Crystal, Space group, Case, Functional, Remark, Result
tungsten silicide (WSi2), I4/mmm, "vacancy-assisted Cd migration, on Si's site, paired with a vacancy of Si", optB86b-vdW on r2SCAN geometries, the same calculation in r2SCAN missed its lab check; may not be converged with the cell's size, activation energy of diffusion at a fixed vacancy concentration 0.78 eV
amorphous In-Ga-Zn oxide (In:Ga:Zn = 2:1:2), -, "O atom (bonded to 3 In; 2.91 Å from the defect) at an O vacancy with one H 2.2 Å away (charge -1; as H on metal; the missing O was bonded to 3 In and 1 Ga; the metals nearest to the vacant site are Ga at 1.6 Å, In at 2.2 Å, In at 2.5 Å, In at 2.5 Å and Ga at 3.4 Å)", LAK on r2SCAN geometries, "such values missed their lab check; a learned potential made the glass; it may ionize in a larger cell; metals trap two of the electrons, and in HSE06 such forms are almost never as stable as charge +1", quadrupole coupling C_Q of ¹⁷O 5.54 MHz
HfO2/SiO2/Si(110), -, O atom (bonded to 3 Hf at 2.01 to 2.04 Å; 2.2 Å from the defect's centre; 1.3 Å into the amorphous HfO2 from the SiO2/HfO2 interface nearest the channel's upper face) at an O vacancy (charge 0; 0.6 Å into the amorphous SiO2 from the SiO2/HfO2 interface nearest the channel's upper face) in a stack, HSE06 hybrid DFT, one small model of the interface, intrinsic-atomic-orbital (IAO) charge of O (ground state) -0.71 e
one adsorbed Pb atom on an Al(100) substrate, -, -, transition-state theory on r2SCAN+rVV10, this method missed its lab check on barriers, rate per path of hopping in the easiest direction (25 °C) 940 s⁻¹; rate per path of hopping in the easiest direction (100 °C) 66000 s⁻¹; rate per path of hopping in the easiest direction (250 °C) 8.3e+06 s⁻¹; rate per path of hopping in the easiest direction (400 °C) 1.2e+08 s⁻¹
scandium trialuminide (Al3Sc), Pm-3m, "L12 structure, under a constant hydrostatic pressure of 8 GPa, in shear on (111) along [11-2], other stresses relaxed, stress and strain counted from the hydrostatic state", r2SCAN meta-GGA, -, volume change (at 19.5% shear strain) 1.7 %; volume change (at 21% shear strain) 1.9 %; volume change (at 21.9% shear strain) 2.0 %; volume change (at 22.8% shear strain) 2.1 %; volume change (at 24.5% shear strain) 2.2 %
protonolysis reaction WCl4I(g) + HI(g) → WCl3I2(g) + HCl(g), -, -, PBE0-D3(BJ)//ωB97X-D3(BJ), the same calculation in ωB97M-V missed its lab check on transition metals' reaction enthalpies; strong spin-orbit coupling is left out, reaction enthalpy at 298 K -1.3 kJ/mol
TiRu, Pm-3m, "vacancy-assisted K migration, on Ru's site, paired with a vacancy of Ru", RPBE on r2SCAN geometries, not checked against measurements, solute-vacancy binding energy (positive if they attract) 0.51 eV
CH2CHCHCH2(ads) → CH2CHCCH2(ads) + H(ads) on Rh(211) at an O precoverage of 5.6 nm⁻², -, 1.07 nm² cell, harmonic transition-state theory on rev-vdW-DF2, "this method missed its lab check on clean surfaces' barriers; the layer rearranges into a higher form than its reference, and a lower one may exist; the search may have missed a lower arrangement of the layer; any barrier to entering the layer is left out", "log10 of the reaction probability per collision from the gas (300 °C, if the layer doesn't block it) 0.0"
ordered Hf0.5Zr0.5O2, Pc, "substitutional La impurity at the Zr site neighboring a substitutional W impurity at the Hf site, polar orthorhombic phase, Hf and Zr in alternate (001) planes, charge -1, spin 1, about C1 symmetry, nucleus: Zr with 7 O at 2.04 to 2.25 Å, 3.43 Å from the atom with the most spin", HSE06 hybrid DFT, hardly checked against measurements for such a metal; the isotropic part is numerically unsure by about 3 MHz; the isotropic part lacks core polarization, isotropic ⁹¹Zr hyperfine coupling a -5.93 MHz
hydroxylated monoclinic HfO2(001) surface (7.6 bridging OH/nm²), -, "surface O atom (bonded to 2 Hf, and to Hf of the adsorbate; 0.2 Å below the adsorbate-free surface's top heavy atom) beside the adsorbed product of the step O-H* + (O)2Hf(NMe2)2* → (O)3Hf(NMe2)* + HNMe2 (earlier: Hf(NMe2)4 binds at O-H and loses NMe2 as HNMe2, then the grafted group loses NMe2 as HNMe2 to another O-H), coverage 0.95 per nm²", PBEsol ΔSCF on r2SCAN+rVV10 geometries, "its lab check passed, but had no case like this; the product may have lower forms", "core-level O 1s binding energy (from the vacuum level of the adsorbate-free surface, calibrated to one measured line) 535.57 eV; core-level O 1s binding-energy shift (relative to the substrate's own line) 0.17 eV"
bare Cu(110), -, "ordered monolayer of the carboxylic acid C7H6O2 (R-COOH → RCOO* + ½ H2, R = phenyl), 4.46 molecules per nm², 2 per cell", optB88-vdW on rev-vdW-DF2 geometries, this kind of calculation missed its lab check; such changes were mostly too negative; noisy by about 0.05 eV; a thicker slab binds a little more weakly, change in work function on coating -0.50 eV
bixbyite diindium trioxide, Ia-3, "substitutional Ga impurity at the In site neighboring a substitutional Ga impurity at the In site, charge +1, spin 1/2, on the In site with 6 O at a mean 2.18 Å and the In site with 6 O at a mean 2.19 Å, about C1 symmetry, nucleus: O with 1 Ga at 2.08 Å and 2 In at 2.19 to 2.31 Å, with the most spin", DD-PBE0 on HSE06 geometries, -, isotropic ¹⁷O hyperfine coupling a -47.4 MHz; axial ¹⁷O hyperfine coupling b (A∥ = a + 2b) -124 MHz; quadrupole coupling eQVzz/h of ¹⁷O -13.0 MHz; net spin on the atom (in its Voronoi cell) 0.828 electrons
clean (0001) surface of ruthenium, -, "N atom (bonded to H, C and Si; one of 2 alike) of intact adsorbed SiH2(NHtBu)2, coverage 0.63 per nm²", r2SCAN on r2SCAN+rVV10 geometries, "at best metastable, as a reacted form is lower", "Bader charge of N (ground state) -1.60 e; Bader charge of N (with the core hole, counting its charge) -1.40 e; adsorbate's gain of Bader electrons with the core hole (which overstates the charge transfer) 0.34; range of the initial-state N 1s shifts over the like atoms (highest less lowest) 0.15 eV"
"α-Al2O3 (0001) surface after substituting 2 Cl for O at 2.9 per square nanometre, starting from the bare surface", -, "recoil ejection of AlCl from the surface, kick along the outward normal to the group fragment of 1 Al and 1 Cl as a whole, which has 2 Al-O and 2 Al-Cl bonds to the surface and whose Al lies 1.64 Å below the highest atom, 1.37 nm² cell at 0 K, one trajectory after a recoil of 9.496 eV, the departing fragment being the kicked atoms with any ligands that hung on them, less any that have broken away", r2SCAN molecular dynamics, "may be off, as the trajectory didn't conserve energy well", kinetic energy of the departing fragment along the normal (at 104.2 fs) 1.67 eV; kinetic energy of the departing fragment along the normal (at 127.23 fs) 1.89 eV; kinetic energy of the departing fragment along the normal (at 149.17 fs) 0.87 eV
first transition state in the aqueous cleavage of the Si-Si bond of SiF3-SiF3 (a cluster model of silicon) by OH⁻, -, "3 further explicit waters, etchant at 1 mol/L, associative path; at this point: Si-O forms and H transfer", B3LYP-D4/C-PCM, -, Si-Si distance (bond to the leaving group) 2.315 Å; magnitude of the imaginary frequency 59 cm-1; Si-O distance (forming bond) 2.856 Å; angle between the forming bond and the bond to the leaving group 179 degrees
"ZrSSe/PtSe2 heterobilayer (top/bottom) in AbC/AcB stacking, upper layer Se-Zr-S bottom to top", -, "sites lettered from the bottom, anions in capitals, strained to a common lattice", optB86b-vdW, not checked against measurements, calculated band gap 0.3 eV
"CoH(PF3)4 + O2 + NH3 thermal ALD of Co on an Co(0001) substrate, reactants dosed in the order listed", -, "doses: 10 Pa for 2 s then 100 Pa for 10 s then 100 Pa for 10 s, with 5 s purges", a mean-field microkinetic model on rev-vdW-DF2 (worse than guessing on published processes), "this model missed its lab check; may miss an oxide, with no Hubbard U; no growth of Co, with solid Co3O4 favoured; that may be false, as this functional puts deposition too far uphill; the precursor alone deposits more if its residues can form a compound; a gap in growth may be false, as a full layer can jam in the model", net Co growth per cycle (300 °C) 0.00 atoms/nm²; net Co growth per cycle (400 °C) 0.00 atoms/nm²
molybdenite (moly disulfide), P63/mmc, substitutional Ge impurity at the S site, DD-RSH-CAM, -, transition level below conduction band (-1/-2) 0.42 eV
otherwise hydrogen-terminated diamond(110), -, "reaction H(g) + SiH3* → SiH2* + H2(g) (abstraction by a radical) at a surface C atom, a neighbouring C bears H, 1.07 nm² cell", ωB97M-V//r2SCAN+rVV10, r2SCAN+rVV10 missed its lab check on barriers; no saddle was found, "overall barrier (largest rise from any state to a later one, desorption included) 0.07 eV"
"δ-Ni2Si(100), Ni termination, with S in a subsurface interstitial site", -, "axes b < a < c, 1.9 S atoms/nm², most stable site 2.15 to 4.3 Å deep", rev-vdW-DF2, "this method missed its lab check on pure metals; a host atom moved far off its site; metastable, as a structure with a displaced host atom lies over 1 eV lower", energy relative to S on the surface 5.28 eV
4H-SiC, P63mc, "B on Si's site next to Mg on Si's site, on the quasi-cubic site of Si and the quasi-cubic site of Si, net spin 3 μB at charge 0 and 2 μB at charge -1, in a metastable form at charge -1", r2SCAN meta-GGA, the spin is unsure; such values missed their lab check, "relaxation energy (charge 0, from the geometry of charge -1) 0.20 eV; Huang Rhys factor (charge 0, from the geometry of charge -1) 2.9; effective phonon energy (charge 0, along the 0/-1 configuration coordinate) 53 meV; relaxation energy (charge -1, from the geometry of charge 0) 0.21 eV; Huang Rhys factor (charge -1, from the geometry of charge 0) 2.7; effective phonon energy (charge -1, along the 0/-1 configuration coordinate) 60 meV"
"OH/NH-terminated β-Si3N4(0001) (6.0 and 6.0 nm⁻², respectively)", -, "one impact of a neutral 50 eV Ar atom, incident along the normal, on a line that passes 1.51 Å from H 1.1 Å above the top and 0.44 Å from H 0.5 Å above the top, slab at 0 K, at the moment of the greatest force on the projectile", r2SCAN molecular dynamics, "one trajectory, not a mean", "force on the projectile 32.3 eV/Å; distance from the projectile to the nearest N atom 1.56 Å; depth of the projectile (below the host's highest atom, negative above it) -1.07 Å; kinetic energy of the projectile 27.11 eV"
diffusion of the pair of substitutional Al and a vacancy on Si sites along the Σ5 (310)[001] symmetric tilt grain boundary in fluorite CoSi2, -, -, RPBE, not checked against measurements; a lower path may exist, "migration barrier (along [001]) 1.97 eV; migration barrier (along [1-30]) 2.10 eV; migration barrier in the easiest direction minus the bulk's 0.22 eV; migration barrier in the easiest direction minus the bulk's, plus the segregation energy -1.42 eV"
the reaction Si3H8* → SiH3SiHSiH3* + H* on Si-terminated Mo3Si(110) precovered with 8.9 Si per nm², -, 1.35 nm² cell, optB88-vdW//rev-vdW-DF2, "the same calculation in rev-vdW-DF2 missed its lab check on clean surfaces' barriers; the barrier may be too low, as DFT didn't follow the whole path; it binds differently on the clean surface", "energy of the transition state less that on the clean surface, both relative to the gas 1.20 eV"